compound & symmetry & system & theory & distance from the Au atom to its nearest neighbour, S (charge 0) [Å] & displacement of the Au atom from the lattice site (charge 0) [Å] & distance from the Au atom to its nearest neighbour, S (charge -1) [Å] & displacement of the Au atom from the lattice site (charge -1) [Å] \\
\hline
Zn4SeS3 & P-43m & Au on Zn's site, an ordered alloy & DFT (r2SCAN) & 2.43 & 0.15 & 2.44 & 0.33 \\